Calculated properties

Q: What does r²SCAN ΔSCF on r²SCAN+rVV10 geometries give for a surface Zn atom (bonded to 4 O, and to O of the adsorbate; 1.1 Å below the adsorbate-free surface's top heavy atom) beside the adsorbed product of the step OH* + H2O2 → OOH* + H2O on hydroxylated wz-ZnO(0001) (5.6 μ-OH nm⁻²) (coverage 0.92 × 10¹⁴ cm⁻²) (remark: the slab has an unscreened polarization field; the slab's own field lowers the top's lines by roughly 0.2 eV against the substrate's; the product may have lower forms)?
A: The core-level Zn 2p3/2 binding-energy shift (relative to the substrate's own line) is 0.28 eV and the initial-state part of the Zn 2p3/2 shift (relative to the substrate's own line) is -0.07 eV.